Calculated properties

With ωB97X-D3(BJ), we obtain for gas-phase oxidative addition of SiH$_{2}$Cl$_{2}$ at Rh(hfac)(CO) to form Rh(SiH$_{2}$Cl)(hfac)Cl(CO) (hfac: hexafluoroacetylacetonate) a silicon–chlorine distance across the broken bond in the product of 2.63 Å, a Mayer bond order of the broken Si-Cl bond in the product of 0.28, a length of the newly formed Rh–Si bond in the product of 2.29 Å, a BO_Mayer(Rh–Si) of the new bond in the product of 0.89, a length of the newly formed Rh–Cl bond in the product of 2.29 Å and a BO_Mayer(Rh–Cl) of the new bond in the product of 0.90.
Calculations on the prereaction complex for the ligand exchange YCl$_{3}$(g) + SiH$_{3}$N(CH$_{3}$)$_{2}$(g) → Y(N(CH$_{3}$)$_{2}$)Cl$_{2}$(g) + SiH$_{3}$Cl(g) (singlet) with ωB97X-D3(BJ) yield a r(Si–Cl) for the bond made in the reaction of 3.57 Å and a Si-Cl MBO (bond formed on reaction) of 0.03.
Calculations on the gas-phase addition RuO4 + SiCl(CH3)3 → RuO3(Si(CH3)3(O))Cl with ωB97X-D3(BJ) (remark: a species has a lower, rearranged form; a ground state's spin is unsure) yield a silicon–chlorine distance across the broken bond in the product of 3.33 Å, a Mayer bond order of the broken Si-Cl bond in the product of 0.00, a length of the newly formed Ru–Cl bond in the product of 2.33 Å, a BO_Mayer(Ru–Cl) of the new bond in the product of 0.94, a length of the newly formed Si–O bond in the product of 1.68 Å and a BO_Mayer(Si–O) of the new bond in the product of 0.92.
Calculations on the gas-phase silylation VOCl3 + Si2Cl6 → VO(SiCl3)Cl2 + SiCl4 with ωB97X-D3(BJ) yield a new Si–Cl bond length in the second product of 2.02 Å, a Mayer bond order of the second product's new silicon–chlorine bond of 1.25 and a Hirshfeld (stockholder) charge on the second product's Si atom of 0.34 e.
With ωB97X-D3(BJ), we obtain for the product complex of the gas-phase ligand exchange InCl3 + SiH(CH3)3 → InHCl2 + SiCl(CH3)3 (singlet) a r(Si–Cl) for the bond made in the reaction of 2.14 Å and a Si-Cl MBO (bond formed on reaction) of 0.87.
Calculations on the gas-phase oxidative addition Rh(EtCp)(CO) + SiH2Cl2 → Rh(SiH2Cl)(EtCp)Cl(CO) with ωB97X-D3(BJ) yield a silicon–chlorine distance across the broken bond in the product of 2.77 Å, a Mayer bond order of the broken Si-Cl bond in the product of 0.16, a length of the newly formed Rh–Si bond in the product of 2.30 Å, a BO_Mayer(Rh–Si) of the new bond in the product of 0.82, a length of the newly formed Rh–Cl bond in the product of 2.34 Å and a BO_Mayer(Rh–Cl) of the new bond in the product of 0.81.
With B3LYP-D4/C-PCM, we obtain for the intermediate in the aqueous cleavage of the Si-Cl bond of Si(SiH3)3-Cl (a cluster model of silicon after a halogen's etch) by HF (2 further explicit waters, etchant at 1 mol/L, associative path; at this point: adduct) a Si–Cl(leaving group) distance of 2.628 Å, a Si–F distance to the incoming group of 1.772 Å and an angle subtended at the central atom by the added group and the leaving group of 180 °.
Calculations on the gas-phase silylation reaction HfCl$_{4}$ + Si$_{2}$Cl$_{6}$ → Hf(SiCl$_{3}$)Cl$_{3}$ + SiCl$_{4}$ with ωB97X-D3(BJ) yield a new Si–Cl bond length in the second product of 2.02 Å, a Mayer bond order of the second product's new silicon–chlorine bond of 1.25 and a Hirshfeld (stockholder) charge on the second product's Si atom of 0.34 e.